Simulation summary

loss of one H atom from adsorbed (CH3)3CNH2 to the Hf/N-terminated HfN(100) surface, leaving (CH3)3CNH* and H* by optB88-vdW//rev-vdW-DF2 (remark: the same calculation in rev-vdW-DF2 missed its lab check; the barrier may be too low, as DFT didn't follow the whole path) → activation barrier relative to the adsorbed reactant 1.03 eV, TS energy vs. gas-phase reactant -0.37 eV
amorphous mixed oxide of indium, gallium and zinc in the atomic proportions 3:1:2, Zn atom (neighbours O at 1.91, 1.95 and 2.07 Å; H at 1.65 Å; nearest metal Zn at 2.72 Å; 1.65 Å from the defect) at an O vacancy with one H 2.8 Å away (charge -1; as H on metal; the missing O was bonded to 2 In, 1 Ga and 1 Zn; the metals nearest to the vacant site are In at 1.5 Å, In at 2.1 Å, Zn at 2.2 Å, Ga at 2.2 Å and Ga at 3.4 Å) by r2SCAN ΔSCF (remark: not checked against measurements; a learned potential made the glass; metals trap two of the electrons, and in HSE06 such forms are almost never as stable as charge +1; without the cell's charged background, about 0.2 eV higher per unit of positive charge) → Zn 2p BE shift vs. mean Zn BE of the defect-free film -0.44 eV